DFT results

Calculations on the (010) surface of Rb2Cd2OSe2 (space group C2/m) (10.6 Å film) with r2SCAN+D4 yield a theoretical smallest direct gap of 1.957 eV. With hybrid DFT (HSE06), we obtain for a neutral Sr vacancy (8-fold site) in Sr5Si2As (space group I4/mcm) (32-atom cell, from the pure elements) (remark: doubtful: it includes the strain energy of another functional's geometry) a defect formation energy of 1.23 eV. With DFT (r2SCAN), we obtain for a substitutional zinc impurity at the aluminum site in V₄MoAl (space group P4/mmm) (on 1 of 4 sublattice sites) a lattice constant a of 3.074 Å, a lattice constant c of 8.809 Å, a mean distance from the doped site to its 14 nearest neighbours of 2.801 Å and a change in volume per atom of -0.386 %. Calculations on neutral gallium on the germanium site in YGaGe (space group P3m1) (24-atom simulation cell) with LAK yield a density of states within about 0.4 eV of the Fermi level of 0.183 states/eV per atom. With DFT (r2SCAN), we obtain for Mg₂ZnO₃ (space group Cmc2₁) a volume of 11.8 Å³ per atom. With DFT (r2SCAN), we obtain for BaNiGa₂ (space group Cmcm) a density of states within about 0.2 eV of the Fermi level of 0.562 states/eV per atom. With N12-SX, we obtain for BaSrBi2NiTe2O12 (space group R3) a net moment of 0.11 μB per atom. With rVV10, we obtain for CaSn₂O₃ (space group Pnma) a mean electron mass of 0.59 electron masses. Calculations on KTlCdSnTe₄(010) (space group I222) (slab thickness = 8.4 Å) with DFT (r2SCAN) yield an ionization potential of 5.77 eV. With DD-RSH-CAM, we obtain for a neutral P vacancy (site 1 of 2) in RbNaMg2P2 (space group P4mm) (24-atom cell) (remark: doubtful) a theoretical widest gap near the Fermi level of 0.734 eV, a net spin moment of the cell of 0.500 μB and a largest spin moment on one atom of 0.009 μB. Calculations on C substituting for N (site 1 of 2) in Mn2N (space group P-31m) (1 in 9) with SevenNet-l3i5 (machine-learned potential) yield a substitution energy of 0.18 eV. With DFT (r2SCAN), we obtain for Sn substituting for V in Rb2LiVS4 (space group Fddd) (1 in 4) a substitution energy of 3.42 eV.